First-principles data

- CH3NH dissociation into CH2NH and H on NiSi(010): non-spin-polarized r2SCAN+rVV10//rev-vdW-DF2 in VASP (remark: the same calculation in rev-vdW-DF2 missed its lab check; these minima needn't be the lowest) intrinsic forward barrier from the minimum immediately before the transition state 0.516 eV, reverse activation energy relative to the adjacent product-side local minimum 0.018 eV
- *CH2CCH(CH2)O + *O → *CH2CH(O)CCH + *OH on Ir(100): non-spin-polarized r2SCAN+rVV10//rev-vdW-DF2 in VASP (remark: the same calculation in rev-vdW-DF2 missed its lab check; these minima needn't be the lowest) intrinsic forward barrier from the minimum immediately before the transition state 0.707 eV, reverse activation energy relative to the adjacent product-side local minimum 0.211 eV